Calculated properties

Formula & Space group & System & Method & Remark & Result \\
\hline
tetradymite-type Bi2Te2Se & R-3m & +4.5% uniaxial strain along [11-20], other dimensions held & PET-MAD-S 1.6+D3(BJ) (machine-learned potential) & - & energy relative to the unstrained structure 12.29 meV atom⁻¹; axial stress under uniaxial loading (tensile positive) 2.551 GPa \\
Al$_2$B$_6$N$_5$P$_3$ & #156 & -2% strain applied along the [1$\bar{1}$00] axis & SevenNet-0 (machine-learned potential) & - & energy relative to the unstrained structure 1.842 meV atom⁻¹; axial stress under uniaxial loading (tensile positive) -3.655 GPa \\
CF$_5$NS$_2$ & #2 & (100) in-plane biaxial strain of +2% & rev-vdW-DF2 & - & energy relative to the unstrained structure 0.454 meV atom⁻¹; average in-plane normal stress (+ tensile, − compressive) 0.281 GPa \\
PtCo$_7$ & #225 & (001) in-plane biaxial strain of +3% & DFT (r2SCAN) & doubtful & energy relative to the unstrained structure 11.52 meV atom⁻¹ \\